Simulation summary

BaCa3Ir2Ag2N2 (space group Fmmm)
functional: DFT-HSE06
density of electronic states g(E) within roughly 0.4 eV on either side of the Fermi level: 0.340 states/eV per atom
largest normal-mode wavenumber at the simulation cell's Brillouin-zone center: 853.5 1/cm
energy relative to the composition-weighted average of Ba₂IrAgN and Ca₂IrAgN in their P4/mmm forms: 48.06 meV per atom

ordered In₀.₈Ga₀.₂P₀.₈As₀.₂ (space group I4̄m2, #119), at 1 GPa
functional: DFT-HSE06
calculated E_gap: 1.32 eV

Zr2MgAl (space group Cmmm), on the lattice of Zr2ZnAl
functional: DFT-HSE06
remark: doubtful
average band velocity magnitude at EF: 3.939 10⁵ m/s

TlCdAs₃O₆ (space group R3, #146)
functional: r²SCAN+rVV10
calculated direct gap Eg,dir: 3.325 eV

SrN₆ (space group Fddd, #70)
functional: DFT (LDA)
mean atomic volume: 13.9 A^3/atom

Au₂GaSb (space group R3̄m, #166)
functional: DFT-PBEsol
density of electronic states g(E) within roughly 0.2 eV on either side of the Fermi level: 0.410 states/eV per atom
average band velocity magnitude at EF: 11.10 10⁵ m/s
GH: 19.84 GPa
aggregate Young's modulus Y (VRH): 55.77 GPa
c11: 146.3 GPa
c12: 83.45 GPa

Cu3Al (space group Pmm2)
functional: revTPSS
remark: doubtful: it includes the strain energy of another functional's geometry
ΔEf: -0.15 eV per atom
expt.: Cu3Al (phase not stated): formation enthalpy -16.8 kcal/mol (298 K)

K₅H₃F₂ (space group C2/m, #12)
functional: DFT-PBEsol
effective mass of electrons: 0.98 m_0

ordered SrMgPtSi₁.₅Ge₀.₅ (space group C2, #5)
functional: DFT-HSE06
ΔEf: -0.67 eV per atom

GaNiLa (space group C2/m, #12)
functional: SevenNet-l3i5 (machine-learned potential)
remark: without LO-TO splitting
maximum zone-center phonon frequency (no LO-TO splitting): 175 1/cm

ZrSnNa₂S₄ (space group P2/m, #10)
functional: PET-OMAD-S (machine-learned potential)
mean atomic volume: 21.5 A^3/atom

BaAu2Ga2 (space group I4/mmm)
functional: DFT-PBEsol
softest optical mode frequency at q = 0 (negative if unstable): 58.89 1/cm